First-principles data

crystal  symmetry  functional  1D u_rms(Ba) at 0 K [angstrom]  1D u_rms(Pr) at 0 K [angstrom]  1D u_rms(Zn) at 0 K [angstrom]  1D u_rms(S) at 0 K [angstrom]
BaPr₂ZnS₅  I4/mcm  DFT (r2SCAN)  0.043  0.036  0.045  0.056